Q: What does r²SCAN+rVV10 give for In2PdI8 in No. 12?
A: The net magnetic moment is 0.0 μB per atom.

Q: What does r2SCAN give for Al2Hg2Cu3 in No. 139?
A: The net magnetic moment is 0.0 μB per atom.

Q: What does r²SCAN+rVV10 give for Ra2PO2N2H in No. 62?
A: The net magnetic moment is 0.0 μB per atom.

Q: What does r2SCAN give for Au2Ag2Ta3 in No. 139?
A: The net magnetic moment is 0.0 μB per atom.